First-principles data

With LDA, we obtain for ZrNiSi (P-62m) (fixed ZrRuSi cell) a density of states within about 0.2 eV of the Fermi level of 0.491 states/eV per atom.
Calculations on In2Ga3AsSb4 (R3m) with PBEsol yield a calculated band gap of 0.00 eV.
With PBEsol, we obtain for WRuCoAl (Pmmm) a volume of 13.4 Å³ per atom.
Calculations on Ga3AlSe3S (P3m1) (biaxial ε∥ = -0.75%, (0001) plane) with r²SCAN+D3(BJ) yield an energy relative to the unstrained cell of 1.214 meV/atom and a mean in-plane stress, positive in tension of -1.003 GPa.
With HSE06, we obtain for Na6CrS4 (P63mc) a net moment of 0.36 μB per atom.
Calculations on Y2Co2In (P4/mbm) with PBEsol yield a volume of 19.1 Å³ per atom.
With PBEsol+SOC, we obtain for La3Mn2N3P2 (I4/mmm) a net moment of 0.34 μB per atom.
Calculations on Mn4Al4Si3Ge (I4mm) (no spin) with v2-sregTM yield a density of states within about 0.4 eV of the Fermi level of 0.900 states/eV per atom.